DFT results

Calculations on the band of the symmetric Mo-O stretch of OH bonded to Mo (mixed with the motion of the slab's own bonds; one mode per cell) at the reacting site after the step O-MoCl3(OH)* + H2O → O-MoCl2(OH)2* + HCl (earlier: MoCl5 binds at O-H and loses Cl as HCl, then H2O replaces the grafted group's Cl with OH, releasing HCl) on α-cristobalite SiO2(101) surface with 4.9 single silanol groups per nm² (1.6 nm² surface cell) with rev-vdW-DF2 (remark: the product may have lower forms) yield a d_avg of the bonds involved in the stretching mode of 1.878 Å.